DFT results

compound & symmetry & system & functional & remark & result \\
\hline
gas-phase dissociative electron attachment e⁻ + Zr(NHMe)4 → Zr(NHMe)3⁻ + NHMe & - & - & B2GP-PLYP-D3(BJ)//ωB97X-D3(BJ) & not checked against measurements & thermochemical threshold at 0 K 3.79 eV \\
decomposition of adsorbed Ir(CH2CHCH2)(CO)2 to adsorbed Ir(CO)2 and adsorbed CH2CHCH2 on Al/Ir-terminated IrAl(110) & - & - & r2SCAN+rVV10//rev-vdW-DF2 & this method puts whole depositions too far uphill & reaction energy for separately adsorbed reactants and products -0.08 eV \\
CaPd3O4 & Pm-3n & r2SCAN structure & r2SCAN + Boltzmann transport with a constant mean free path & not checked against measurements; it has a gap, or nearly one, in some functional, so may be no metal & orbital MR (B ⊥ I, Bλ = 100 T nm, three-axis average) 4.2 %; orbital MR (B ⊥ I, Bλ = 1000 T nm, three-axis average) 150 %; longitudinal orbital MR (three-axis average, field × mean free path = 100 T nm) 1.4 %; longitudinal orbital MR (three-axis average, field × mean free path = 1000 T nm) 20 % \\
surface reaction Al(CH3)3Cl(ads) + Rh(PF3)2(ads) → Rh(CH3)(PF3)2(ads) + Al(CH3)2Cl(ads) on Rh(111) & - & - & rev-vdW-DF2 & this method missed its lab check; a pose with a barely broken bond is lower; a lower path, on which other bonds change too, may exist; only an estimate, as no saddle converged & reaction barrier referenced to the separately adsorbed reactants 0.40 eV \\
amorphous In-Ga-Zn oxide (In:Ga:Zn = 3:1:1) & - & In atom (bonded to 5 O; to 6 O without the defect; 3.13 Å from the defect) at interstitial H (charge +1; as a hydroxyl; nearest metals Zn at 2.5 Å, In at 2.7 Å, Zn at 2.7 Å, In at 2.8 Å and Zn at 2.8 Å) & r2SCAN & not checked against measurements; a learned potential made the glass; without the cell's charged background, about 0.2 eV higher per unit of positive charge; with the core hole its sign may differ & initial-state In 1s core-level binding energy shift relative to the In average in the defect-free film 0.13 eV; initial-state chemical shift of the In 1s XPS binding energy from the same atom's defect-free value -0.09 eV \\
Al1 C1 V2 & P63/mmc, #194 & hydrogen at an interstitial site (H_i), another low-energy site, H with 1 Al and 3 V neighbors, 1.53 Å from the nearest ideal Al lattice position & r2SCAN & rough, from a coarse k-mesh & defect relaxation volume 1.9 Å³ \\
Al1 Ru1 & Pm-3m, #221 & molybdenum dopant on an aluminum site (Mo_Al), chemical-potential range limited by precipitation of the pure elements or by vacancies forming spontaneously, without other compounds as competing phases & PBEsol on r2SCAN geometries & not checked against measurements & dissolution energy of Mo from bulk Mo (Ru-rich) -0.61 eV; dissolution energy of Mo from bulk Mo (Al-rich) 0.64 eV \\
InGaZnO4 & P2/m & vacancy of O next to a vacancy of Zn, with its cations ordered, on the O site with 2 Ga + 2 Zn neighbours at a mean 1.99 Å, net spin 1 μB at charge +1 and 0 μB at charge 0 & r2SCAN & one charge is never the lowest (negative U); from an extrapolated curve; such values missed their lab check & E(q = +1, R_eq of q = 0) − E(q = +1, R_eq of q = +1) 0.38 eV; Huang–Rhys factor in charge state +1, starting from the geometry of charge state 0 7.3 \\